Calculated properties

| formula | space group | system | method | E_strain [meV atom⁻¹] | avg. in-plane stress (+ = tension) [GPa] |
|---|---|---|---|---|---|
| rhombohedral ordered Sn0.5Ge0.5S0.5Se0.5 | No. 160 | +1.5% (0001) biaxial strain | DFT (r2SCAN) | 2.291 | 1.036 |